| compound | space group | case | lab value | method | remark | top zone-centre optical mode [cm⁻¹] |
|---|---|---|---|---|---|---|
| CrMoO₆ | P4/mmm, No. 123 | - | - | CHGNet 0.3.0 (machine-learned potential) | without LO-TO splitting | 707 |
| W₄Ag₃ | Fmm2, No. 42 | - | - | SevenNet-l3i5 (machine-learned potential) | without LO-TO splitting | 211 |
| ordered GaTe₀.₅Se₀.₅ | P3̄m1, No. 164 | ε = +1.5% along [11̄00], all other strain components zero | - | MACE-MPA-0+D3(BJ) (machine-learned potential) | without LO-TO splitting | 268 |
| zinc-blende CdSe | - | under biaxial strain of +0.75% in the (111) plane | unstrained CdSe (zincblende, F-43m): zone-centre TO phonon 169 cm⁻¹ (300 K) | Stillinger-Weber (force field) | without LO-TO splitting | 257 |